First-principles data

orthorhombic Y2RhP [Amm2, #38] / r²SCAN / electronic density of states at the Fermi level N(EF) 0.16 per eV per atom
orthorhombic LaRh2P [Cmcm, #63] / r²SCAN / electronic density of states at the Fermi level N(EF) 0.46 per eV per atom
rhombohedral Sc2SnN [R-3m, #166] / r²SCAN / electronic density of states at the Fermi level N(EF) 0.27 per eV per atom
rhombohedral Fe2Ni2Ga [R-3m, #166] / r²SCAN / electronic density of states at the Fermi level N(EF) 0.83 per eV per atom
monoclinic La6Ir3Ga [P2_1/m, #11] / r²SCAN / electronic density of states at the Fermi level N(EF) 0.60 per eV per atom
monoclinic Ti2NbCu2Zn2 [C2/m, #12] / r²SCAN / electronic density of states at the Fermi level N(EF) 0.56 per eV per atom
cubic ScNi4Sb [F-43m, #216] / r²SCAN / electronic density of states at the Fermi level N(EF) 0.56 per eV per atom
tetragonal Y2Ni3PtGa4 [P-4m2, #115] / r²SCAN / electronic density of states at the Fermi level N(EF) 0.58 per eV per atom
tetragonal NbPd15Zn4 [P4/mmm, #123] / r²SCAN / electronic density of states at the Fermi level N(EF) 0.89 per eV per atom
La3Mg2Al [P-3m1] / r²SCAN / electronic density of states at the Fermi level N(EF) 0.98 per eV per atom
trigonal Ti2Ni4Al3 [P-3m1, #164] / r²SCAN / electronic density of states at the Fermi level N(EF) 0.62 per eV per atom
monoclinic Ba2Pt3SnO12 [Cm, #8] / r²SCAN / electronic density of states at the Fermi level N(EF) 0.26 per eV per atom